Compound	Symmetry	System	Functional	Remark	Result
KCdSbCl$_6$	#149	-	N12	doubtful	harmonic average of the effective mass of holes over crystal directions 6.456 mₑ
InGa$_5$Al$_2$P$_2$As$_6$	#42	-	GGA-PBEsol	-	harmonic average of the effective mass of holes over crystal directions 0.134 mₑ; E$_{mix}$ (ref. In$_3$AlPAs$_3$ and Ga$_3$AlPAs$_3$, both Pmm2) 7.129 meV per atom
RbNaSe	P4/nmm	-	r²SCAN	-	harmonic average of the effective mass of holes over crystal directions 1.259 mₑ
Ge$_4$SSe$_3$	#36	two-dimensional structure, number of layers: 1	HLE16	-	harmonic average of the effective mass of holes over crystal directions 0.293 mₑ
BiSeCl	Pnma	-	WC	-	harmonic average of the effective mass of holes over crystal directions 1.424 mₑ
Mg2TaN3	C2/c	-	vdW-DF-C09	-	harmonic average of the effective mass of holes over crystal directions 0.591 mₑ
Na4Al2Sc2Te3Se5	Cm	-	r²SCAN	-	harmonic average of the effective mass of holes over crystal directions 0.381 mₑ; E$_{mix}$ (ref. Na$_2$AlScTe$_4$ and Na$_2$AlScSe$_4$, both P2/m) 25.73 meV per atom
BaSeS	#9	-	GGA-PBEsol	doubtful	harmonic average of the effective mass of holes over crystal directions 1.333 mₑ
As$_2$OS$_2$	#12	-	SOGGA	-	harmonic average of the effective mass of holes over crystal directions 0.916 mₑ
Ga$_2$SeS	#44	two-dimensional structure, number of layers: 1	rev-vdW-DF2	-	harmonic average of the effective mass of holes over crystal directions 3.043 mₑ
ScBi$_2$SbTe$_6$	#6	-	r2SCAN+D3(BJ)	-	harmonic average of the effective mass of holes over crystal directions 0.229 mₑ
Mn$_2$Ta$_2$O$_7$	#12	-	GGA-PBEsol	not the ground state	harmonic average of the effective mass of holes over crystal directions 1.673 mₑ; max. atomic spin moment m$_s$ 4.162 Bohr magnetons
cesium calcium iodide (CsCaI$_3$)	#167	-	r²SCAN	doubtful	harmonic average of the effective mass of holes over crystal directions 1.518 mₑ
ZrS2	R-3m	sheet, 2 layers	LDA	-	harmonic average of the effective mass of holes over crystal directions 0.239 mₑ
tin monoxide (SnO)	#29	two-dimensional structure, 2-layer slab	r2SCAN+SOC	-	harmonic average of the effective mass of holes over crystal directions 2.287 mₑ
PbCd$_3$Se$_4$	#121	-	GGA-PBEsol	-	harmonic average of the effective mass of holes over crystal directions 0.820 mₑ; arithmetic mean of the Voigt and Reuss shear moduli 5.92 GPa; VRH-averaged elastic modulus E 17.03 GPa; c$_{11}$ 55.46 GPa; c$_{12}$ 42.86 GPa; c$_{13}$ 42.51 GPa